When the Langmuir–Hinshelwood reaction between MoNI2* and H* giving MoNI* and HI* on Mo/N-terminated beta-Mo2N(001) is calculated with RPBE//rev-vdW-DF2 (remark: this method puts whole depositions too far uphill), the energy change of the surface reaction, each species adsorbed on its own is 1.40 eV.

When Hf_Al in α-aluminium oxide [R-3c, No. 167] (charge 0, spin 1/2, about C3 symmetry, nucleus: Al with 6 O at 1.82 to 1.99 Å, 2.91 Å from the atom with the most spin, mean of 3 alike) is calculated with r²SCAN on HSE06 geometries, the net unpaired spin inside the atomic Voronoi polyhedron is 0.003 electrons.

When pentakis(dimethylamido)tantalum adsorbed on Cu2O(100) with 5.6 bridging OH per 100 Å² (model for the native oxide on copper) (slab cell with a surface area of 1.43 nm²) is calculated with transition-state theory on r²SCAN+rVV10 (remark: not checked against measurements), the k_B T² d ln k_des/dT for molecular desorption at 250 °C is 1.15 eV, the log10 of the desorption prefactor of the molecularly adsorbed species in s⁻¹ at 250 °C is 18.8, the log10(k_des/s⁻¹) for molecular desorption at 150 °C is 5.1, the log10(k_des/s⁻¹) for molecular desorption at 250 °C is 7.8, the log10(k_des/s⁻¹) for molecular desorption at 350 °C is 9.5 and the log10(k_des/s⁻¹) for molecular desorption at 450 °C is 10.8.

We ran CCSD(T)//ωB97X-D3(BJ) on the reaction ClO3(g) → ClO2(g) + O(g) (remark: not checked against measurements) and found that its bond dissociation energy (BDE) at 0 K is 1.50 eV.

We ran r²SCAN + harmonic transition-state theory on a carbon dangling bond with three silicon back bonds near the interface between SiO2 and the polar surfaces of 4H-SiC (0.8 Å into the 4H-SiC from interface 2, the C face, (000-1), of 4H-SiC against SiO2, total charge 0, reaction: C• + HF → C-F + H) (remark: one path at one site in one model; only H's modes are counted; no tunnelling; not checked against measurements) and found that its hydrogen/deuterium rate ratio of the forward reaction at 125 °C is 6.1, its hydrogen/deuterium rate ratio of the forward reaction at 400 °C is 2.8, its reverse H/D kinetic isotope effect at 125 °C is 1.3 and its reverse H/D kinetic isotope effect at 400 °C is 1.4.

When the reaction Ru(EtCp)2 → C14H17Ru* + H* (by C-H scission; Ru(EtCp)2 = bis(ethylcyclopentadienyl)ruthenium) at a full inhibitor layer of hexanethiol (bound by HexSH → C6H13S* + ½ H2; 5.7 per nm²) on bare Ru(0001) slab (A = 1.57 nm², P = 10 Pa) is calculated with transition-state theory on optB88-vdW//r²SCAN+rVV10 (remark: not checked against measurements; a structure isn't fully relaxed; from a constrained structure, not a true saddle; the inhibitors move aside, over an unknown barrier; with estimated vibrations), the Arrhenius activation energy for reaction from the adsorbed state (250 °C) is 6.47 eV, the log10 of the rate constant from the adsorbed state in s⁻¹ at 250 °C is -49.5 and the log10 of the reactive sticking coefficient at 250 °C is -63.3.

When the Σ9 (114)[1-10] symmetric tilt grain boundary in bcc Mo (normal tensile loading at 0 K, zero lateral strain, bicrystal of 36 sites, 4.5 Å minimum width, 14 Å GB spacing, cutoff 450 eV) is calculated with DFT-r2SCAN (remark: not checked against measurements; usually a few % past an instability), the ideal strength in tension, taken as the highest normal stress is 27.4 GPa.

When N on O's site next to interstitial F in α-quartz SiO2 [P3221] (charge -1, spin 1/2, about C1 symmetry, nucleus: O with 2 Si at 1.59 to 1.72 Å, 2.5 Å from the atom with the most spin) is calculated with r²SCAN on HSE06 geometries, the e²qQ/h for ¹⁷O is -4.81 MHz and the net unpaired spin inside the atomic Voronoi polyhedron is 0.024 electrons.

We ran PBE0-D3(BJ)//ωB97X-D3(BJ) on the gas-phase dissociative ionization e⁻ + ZnEt(OSiMe3) → ZnEt + OSiMe3⁺ (rearranged) + 2 e⁻ (remark: not checked against measurements) and found that its thermochemical threshold at 0 K is 10.39 eV.

We ran DD-PBE0 on substitutional N at the O site in a-InGaZnO with In:Ga:Zn = 2:2:1 (O site with Ga–O = 1.89 Å and In–O = 2.08, 2.09 Å before defect formation, E_F = E_CBM, chemical potentials from ½N2 and ½O2) (remark: a learned potential made the glass; not checked against measurements, and a related check on crystals missed; a single hole may be bound too weakly; one site in one model) and found that its energy of formation for charge state 0 is 4.54 eV.

We ran rev-vdW-DF2//r²SCAN+rVV10 on the reaction C2H2(g) → C2H2* (addition to dangling bonds; one C atom bonds to each site) at the two atoms of one dimer (bare Si and bare Si) on clean Si(001) 2×1 (lateral cell area of 2.36 nm²) (remark: r2SCAN+rVV10 missed its lab check on barriers; a barrierless path may exist) and found that its energy barrier measured from the adsorbed state is 0.04 eV, its ΔE_TS with reactants at infinite separation as reference is -0.58 eV and its reverse barrier is 2.18 eV.

We ran DFT-r2SCAN on a nearest-neighbor V_Mg–V_O pair in magnesia (lowest-energy configuration for each charge state) (remark: not checked against measurements) and found that its minimum principal component of the elastic dipole tensor for q = 0 (positive = expansive) is 0.4 eV, its P_2 (q = 0), elastic dipole tensor eigenvalue with P_1 ≤ P_2 ≤ P_3 (positive for expansion) is 5.8 eV and its highest principal component of the elastic dipole tensor, P_max (charge state 0, positive for expansion of the host) is 5.8 eV.

We ran DFT-HSE06 on a nearest-neighbor P_Si–V_N pair in beta-trisilicon tetranitride (charge +1, spin 1/2, on the N site with 3 Si at a mean 1.74 Å, about C1 symmetry, nucleus: P with 3 N at 1.68 Å, part of the defect and with the most spin) (remark: this charge is never the stable one; the isotropic part lacks core polarization) and found that its smallest-magnitude principal value of the ³¹P hyperfine tensor is 1556 MHz, its ³¹P hyperfine parameter A_yy (principal value of intermediate magnitude) is 1560 MHz and its largest-magnitude principal value of the ³¹P hyperfine tensor is 1896 MHz.

We ran LAK on r²SCAN geometries on an O atom (bonded to 2 In and 2 Ga at 1.84 to 2.59 Å) in a-In-Ga-O (cation ratio In:Ga = 2:1) (quenched, defect-free, sample ID 2) (remark: such values missed their lab check; a learned potential made the glass) and found that its ¹⁷O quadrupolar coupling constant C_Q is 3.81 MHz.

When a Ga atom (bonded to 4 O at 1.79 to 1.93 Å) in amorphous In-Ga oxide (In:Ga = 1:2) (defect-free, quenched sample 2) is calculated with HSE06 on r²SCAN geometries (remark: such values missed their lab check; a learned potential made the glass), the C_Q (e²qQ/h) of ⁷¹Ga is 24.7 MHz.

When hexafluoroacetylacetone (enol) adsorbed on bare monoclinic ZrO2(-111) (not dissociated, surface concentration 0.75E14 cm-2) is calculated with r²SCAN+rVV10 (remark: at best metastable, as a reacted form is lower in r2SCAN+rVV10), the shortest O(adsorbate)-Zr(surface) bond length is 2.13 Å, the shortest F(adsorbate)-Zr(surface) bond length is 2.48 Å, the shortest C(adsorbate)-O(surface) bond length is 1.39 Å, the largest-magnitude change in C-C bond length on adsorption (signed) is 0.134 Å, the largest change in carbon-oxygen bond length on adsorption is 0.133 Å and the largest change in carbon-fluorine bond length on adsorption is 0.071 Å.